Simulation summary

## Ti5AuIn4 (P4/mmm), neutral In vacancy (site 1 of 2), 40-atom cell
optPBE-vdW results
density of states within about 0.4 eV of the Fermi level: 1.036 states/eV per atom

## Al3GaN2P2 (P3m1)
DFT-PBEsol results
formation energy: -0.52 eV per atom

## LaY2Pd9 (P4/mmm), neutral Pd vacancy (site 1 of 4), 24-atom cell
DFT-PBEsol results
density of states within about 0.4 eV of the Fermi level: 0.466 states/eV per atom

## GaV2C MAX phase, substitutional Nb on the Ga site, 1/8 substitution
r²SCAN+SOC results
substitution energy: 0.69 eV

## GaCuSi2O6 (R3)
DFT-r2SCAN results
density: 5.324 g/cm³
mean distance to the nearest neighbour: 1.807 Å
lattice constant a: 4.753 Å
lattice constant c: 13.65 Å
mean distance from Si to its 6 nearest neighbours: 1.795 Å

## D019 SnTi3(10-11) surface (P63/mmc), 10.3 Å thick layer
DFT (LDA) results
remark: doubtful: it includes the strain energy of another functional's geometry
surface energy: 2.22 J/m²

## Ga5Co (I4/mcm), neutral Co vacancy, Co-rich case, periodic cell with 24 atoms
DFT-HSE06 results
remark: doubtful: it includes the strain energy of another functional's geometry
formation energy: 1.43 eV

## ferroelectric LiNbO3 (R3c), Br substituting for O, 1 in 24
r²SCAN+D3(BJ) results
substitution energy: 5.02 eV

## ZrNb2VN4 (Imm2)
MACE-MPA-0 (machine-learned potential) results
bulk modulus: 266 GPa

## PbCdRb2 (Cmcm)
GW (G0W0@r²SCAN) results
computed band gap: 0.53 eV

## V10Si6C (P-31m), W substituting for V (site 3 of 3), 1 in 20
r²SCAN+SOC results
substitution energy: 0.66 eV

## PtCo4(110) surface (I4/m), 8.0 Å thick layer
PBEsol+DMFT results
largest lasting moment of a d shell in the paramagnet: 1.665 μB
largest instantaneous moment of a d shell: 1.904 μB
mass enhancement of the quasiparticles: 3.839

## Cs2GeBr6(110) surface (Fm-3m), 15.1 Å thick layer
PBEsol+D3 results
ionization potential: 6.19 eV

## Ga4TeSe2S (P3m1), substitutional Sb on the S site, 1/4 substitution
r²SCAN+D3(BJ) results
remark: doubtful: the moment doesn't fit the electron count, so bands are partly filled on this k-mesh
net spin moment of the cell: 0.779 μB
largest spin moment on one atom: 0.124 μB

## SnFr2I4(100) surface (I4/mmm), 12.3 Å thick layer
DFT-r2SCAN results
electron affinity: 3.25 eV

## zinc-blende indium nitride, substitutional As on the In site, 1/16 substitution
DFT-r2SCAN results
lattice constant a: 4.985 Å
mean distance from the doped site to its 4 nearest neighbours: 1.873 Å
change in volume per atom: -0.888 %

## TaAl2 (Pnma), neutral O interstitial, 24-atom cell
EV93 results
density of states within about 0.4 eV of the Fermi level: 0.379 states/eV per atom

## RhZrMg2 (P4mm)
DFT-PBEsol results
density of states within about 0.2 eV of the Fermi level: 0.846 states/eV per atom
mean Fermi velocity: 2.356 10⁵ m/s
shear modulus (Hill average): 34.62 GPa
Young's modulus (Hill average): 88.71 GPa
elastic constant C11: 112.5 GPa
elastic constant C12: 36.21 GPa

## Al9NbTa2 (I4/mmm), neutral Al antisite on the Nb site, relative to the pure elements, supercell of 48 atoms
DFT-r2SCAN results
formation energy: 3.52 eV

## VMgO3 (Cmcm)
r²SCAN+D3(BJ)-ATM results
largest spin moment on one atom: 0.779 μB

## disilicon carbide (Si2C) (I-4m2), (100) slab, 8.1 Å thick layer
MS0 results
remark: doubtful: it includes the strain energy of another functional's geometry
surface energy: 1.74 J/m²

## SnZn2SiAs4(100) surface (I-42m), 5.7 Å thick layer
HISS results
computed band gap: 0.97 eV

## indium antimonide-IV (Cmcm), substitutional Ti on the In site (site 1 of 2), 1/12 substitution
OFR2 results
density of states within about 0.4 eV of the Fermi level: 0.448 states/eV per atom

## zinc germanate (Zn2GeO4) (I41/amd), substitutional B on the Ge site, 1/4 substitution
vdW-DF2 results
remark: doubtful
net spin moment of the cell: 0.991 μB

## barium thiosilicate (Ba2SiS4) (Ama2), substitutional Sb on the Si site, 1/4 substitution
MACE-MPA-0 (machine-learned potential) results
substitution energy: 1.94 eV

## Nb3TiC2N2 (I4/mmm), neutral Nb vacancy (next to 4 C and 2 N), 32-atom supercell
r²SCAN+D3(BJ)-ATM+SOC results
density of states within about 0.4 eV of the Fermi level: 0.326 states/eV per atom

## Ba4PtO6 (R-3c), Fe substituting for Pt, 1 in 4
DFT-HSE06 results
remark: doubtful: the run may have ended in a false, metastable or unconverged electronic or spin state
computed widest gap near the Fermi level: 2.163 eV
computed gap between filled and empty levels: 2.163 eV
net spin moment of the cell: 2 μB
largest spin moment on one atom: 2.326 μB

## hcp gold, substitutional Zn atom, 1/36 substitution
DFT-PBEsol results
remark: doubtful
substitution energy: -0.69 eV

## Ti2CrZn (P4/mmm), (110) surface, 8.7 Å film
DFT-PBEsol results
work function: 4.51 eV

## VSr3PO8 (R3m)
optB88-vdW results
hole mass (harmonic mean over directions): 2.342 m_e

## Sn4Zn3AgCa2 (C222), substitutional Ga on the Sn site (site 2 of 3), 1/12 substitution
DFT-HSE06 results
remark: doubtful: it includes the strain energy of another functional's geometry
substitution energy: -0.18 eV

## bismuth dioxide (BiO2) (Pnna), substitutional As on the Bi site (site 1 of 2), 1/16 substitution
DFT-PBEsol results
substitution energy: 0.62 eV